Computed values

Q: What does PBEsol ΔSCF on HSE06 geometries give for a Si atom (bonded to 1 N at 1.80 Å and 3 Si at 2.29 to 2.45 Å; 1.0 Å from the defect's centre; 1.3 Å into the amorphous Si4O5N2 from the interface) at an N vacancy (charge -1; 1.6 Å into the amorphous Si4O5N2 from the interface) in a stack of Si4O5N2-covered Si(001) (remark: atoms' shifts narrowly missed their lab check; one small model of the interface; the frozen core made Si's shifts 12% too large in test molecules)?
A: The final-state relaxation contribution to the Si 2p BE shift vs. the same atom with no defect is -0.48 eV.